First-principles data

compound, symmetry, system, lab value, functional, result
CdZnS2, P-4m2, -, -, MS2, hole mass (harmonic mean over directions) 0.373 m_e
rock salt LiBr, -, at 15 GPa, "LiBr (Fm-3m) at ambient pressure: C44 = 19.1 GPa (single crystal, 298 K); LiBr (NaCl structure, Fm-3m) at ambient pressure: shear modulus = 15.02 GPa (polycrystal, 298 K, Voigt-Reuss-Hill average of single-crystal constants, from single-crystal elastic constants), Young's modulus = 37.67 GPa (polycrystal, 298 K, Voigt-Reuss-Hill average of single-crystal constants, from single-crystal elastic constants), C11 = 39.37 GPa (single crystal, 298 K, adiabatic, ultrasonic); LiBr (rock salt, Fm-3m) at ambient pressure: C12 = 18.8 GPa (single crystal)", DFT-PBEsol, shear modulus (Hill average) 46.30 GPa; Young's modulus (Hill average) 117.9 GPa; elastic constant C11 177.0 GPa; elastic constant C12 41.54 GPa; elastic constant C44 35.74 GPa